Calculated properties

When LaIn3 (space group Pm-3m) is calculated with AM05, the D(E) averaged from about 0.4 eV below to about 0.4 eV above EF is 0.452 states/eV per atom.
When a silver-on-magnesium substitution (site 2 of 2) in Mg6AlSn (space group P-6m2) (substituted fraction x = 1/18) is calculated with DFT (r2SCAN), the D(E) averaged from about 0.4 eV below to about 0.4 eV above EF is 0.380 states/eV per atom.
When an antimony-on-niobium substitution in Ta2NbCN2 (space group P1) (substituted fraction x = 1/6) is calculated with DFT (PBE), the D(E) averaged from about 0.4 eV below to about 0.4 eV above EF is 0.276 states/eV per atom.
When NbWSe2Te2 (space group P-6m2) is calculated with DFT-LDA (remark: doubtful), the D(E) averaged from about 0.4 eV below to about 0.4 eV above EF is 0.491 states/eV per atom.